DFT results

Q: What does r2SCAN+rVV10 give for CaAu$_2$SnS$_4$ (No. 23)?
A: The effective hole mass parallel to b is 0.46 m0, the c-axis hole mass m$_h$,c is 0.54 m0 and the m*$_h$,a is 2.0 m0.

Task: estimate the r2SCAN+rVV10 result for Cs(NH3)OH (C2/m).
Answer: effective hole mass parallel to b 8.0 m0, hole effective mass at 3° from the a* axis 12 m0 and hole effective mass at 3° from the c axis 12 m0

Q: What does DFT-r2SCAN give for ZnAl$_{10}$O$_{16}$ (No. 160)?
A: The m* of holes parallel to the (001) plane is 6.5 m0 and the c-axis hole mass m$_h$,c is 10 m0.

Task: estimate the r2SCAN+rVV10 result for RbAlBr4 (Pnma).
Answer: effective hole mass parallel to b 1.2 m0, c-axis hole mass m$_h$,c 22 m0 and m*$_h$,a 38 m0

Task: estimate the r2SCAN+rVV10 result for C$_{24}$H$_{38}$N$_8$O$_8$ (No. 2).
Answer: hole effective mass at 9° from the a* axis 6.8 m0 and hole effective mass at 4° from the b axis 13 m0

Q: What does DFT-r2SCAN give for BaSrSiO4 (P212121)?
A: The effective hole mass parallel to b is 2.5 m0, the c-axis hole mass m$_h$,c is 7.3 m0 and the m*$_h$,a is 8.6 m0.

Task: estimate the r2SCAN+rVV10 result for BaHfSe$_3$ (No. 2).
Answer: hole effective mass at 9° from the b axis 0.30 m0, hole effective mass at 26° from the c axis 0.91 m0 and hole effective mass at 16° from the a* axis 2.3 m0

Task: estimate the DFT-r2SCAN result for Ag$_3$B$_5$O$_9$ (No. 19).
Answer: effective hole mass parallel to b 2.0 m0, c-axis hole mass m$_h$,c 7.5 m0 and m*$_h$,a 7.9 m0

Q: What does r2SCAN+rVV10 give for CsCu$_2$Br$_2$Cl (No. 63)?
A: The m*$_h$,a is 4.1 m0, the effective hole mass parallel to b is 5.0 m0 and the c-axis hole mass m$_h$,c is 6.4 m0.

Q: What does DFT-r2SCAN give for LiSrAgGeS$_4$ (No. 82)?
A: The m* of holes parallel to the (001) plane is 0.67 m0 and the c-axis hole mass m$_h$,c is 1.3 m0.

Q: What does DFT-r2SCAN give for Rb$_3$Mg$_2$PaO$_6$ (No. 12)?
A: The effective hole mass parallel to b is 1.4 m0, the hole effective mass at 5° from the a* axis is 1.9 m0 and the hole effective mass at 5° from the c axis is 5.1 m0.

Q: What does r2SCAN+rVV10 give for CsAg$_3$Cl$_4$ (No. 65)?
A: The m*$_h$,a is 0.51 m0 and the effective hole mass parallel to b is 0.76 m0.